First-principles data

r2SCAN predicts that the B self-interstitial in B18Ba2Sr (space group #123) has a binding energy for single-B insertion of -3.53 eV, an effective volume of one added boron atom of 5.2 Å3 and a M_tot(host cell + one B atom) − M_tot(host cell) of 0.00 Bohr magnetons.

r2SCAN predicts that In3O6Sc (space group #206) has a D_calc of 6.27 g/cm³, a formation energy with respect to competing phases of 29 meV/atom and a crystal binding energy relative to isolated atoms of 5.15 eV per atom.

r2SCAN predicts that the (110) facet of petedunnite (CaO6Si2Zn) has a surface energy γ of 0.90 J/m².

r2SCAN+rVV10 gives GaSbTeZn (space group #160) a volume of 28.4 Å³/atom.

r2SCAN predicts that Si4Ti3(010) surface (space group #63) has a vacuum work function of 4.08 eV.

r2SCANh gives Nb3O48P8S4SbSc4 (space group #1) a calculated smallest direct gap of 4.00 eV, a calculated band gap including spin-orbit coupling of 4.00 eV, a D_calc of 2.94 g/cm³ and a formation energy with respect to competing phases of 32 meV/atom.

r2SCAN gives kesterite Ag2S4SnZn(211) surface a surface energy γ of 0.52 J/m².

r2SCAN+rVV10 gives RbPrCdTe3 (space group Cmcm) an E_f of -1.29 eV per atom.